HSE06 run on H_i in a-In-Hf-O (In:Hf = 5:1), 155-atom sample no. 2, Fermi level at the conduction band minimum, against ½H2 (remark: a learned potential made the glass; the activation energy is too high, to judge by measurements on In-Ga-Zn oxides) finished: E_f + Em (lowest formation energy, long-range migration barrier), q = +1 = 0.32 eV